DFT results

| crystal | symmetry | system | theory | remark | result | experimental value |
|---|---|---|---|---|---|---|
| Si7C | P-4m2, tetragonal | (110) in-plane biaxial strain of -2.4% | LAK | doubtful: the gap is so narrow that the bands may be crossed or inverted | calculated smallest direct gap 0.041 eV | - |
| MnCoNi10 | C2/m | - | HSE06 | - | magnetization M 1.09 μB per atom | - |
| K4ICl7 | P1, triclinic | - | MS0 | doubtful | CBM effective mass 1.33 m₀ | - |
| ScMnCo4 | F-43m, cubic | - | LDA | doubtful: it includes the strain energy of another functional's geometry | formation energy -0.06 eV/atom | - |
| Mg2SiO4 | Cmc21 | - | HSE06 | - | calculated smallest direct gap 6.794 eV | Mg2SiO4 (forsterite, Pnma): band gap 7.8 eV |
| Hf2Ge | I4/mcm | +4.5% uniaxial strain along [100], other dimensions held | optB88-vdW | doubtful | DOS within ~0.2 eV of E_F 0.373 states/eV per atom | - |
| VIrPb | F-43m, cubic | - | HSE06 | - | calculated smallest direct gap 1.584 eV; hole effective mass m_h* harmonically averaged over directions 0.730 m₀ | - |
| CaCuAg | Imma, orthorhombic | - | PBEsol | - | lowest q = 0 optical phonon frequency ν_opt (minus sign if imaginary) 67.80 1/cm; electron mean free path at 300 K 8.034 nm | - |
| delta-AuSn | - | - | HSE06 | - | formation energy -0.14 eV/atom | formation enthalpy -30.1 kJ/mol (NiAs type, 298 K) |
| LiSrCuF6 | P312 | - | LDA | - | calculated E_gap 0.74 eV | - |
| Ti2ZnPb | P4/mmm, tetragonal | - | PET-MAD-S 1.6 (machine-learned potential) | - | lowest q = 0 optical phonon frequency ν_opt (minus sign if imaginary) 117.1 1/cm | - |
| CdTlSbTe | R3m, rhombohedral | - | PET-OMat-S (machine-learned potential) | - | shear modulus (VRH average) 12.37 GPa; modulus of elasticity (Hill average) 32.90 GPa; second-order elastic constant C11 52.82 GPa; second-order elastic constant C12 23.75 GPa; second-order elastic constant C13 19.59 GPa; second-order elastic constant C33 57.76 GPa | - |